DFT results

Boltzmann equation in r2SCAN, with Lu's mass set to 65.4 run on LuZnAsO (P4/nmm), temperature: 300, mass of: Lu, mass: 65.4 finished: share of the lattice thermal conductivity that is tunnelling between modes at 300 K by the Boltzmann equation in r2SCAN, with one element's mass changed = 4.31 %, share of the heat-carrying phonons' scattering that is by four-phonon collisions at 300 K by the Boltzmann equation in r2SCAN, with one element's mass changed = 10.3 %, free path beyond which half of the heat is carried at 300 K by the Boltzmann equation in r2SCAN, with one element's mass changed = 10.5 nm, lattice thermal conductivity along a at 300 K by the Boltzmann equation in r2SCAN, with one element's mass changed = 5.67 W/(m K), lattice thermal conductivity along b at 300 K by the Boltzmann equation in r2SCAN, with one element's mass changed = 5.67 W/(m K), lattice thermal conductivity along c at 300 K by the Boltzmann equation in r2SCAN, with one element's mass changed = 2.76 W/(m K)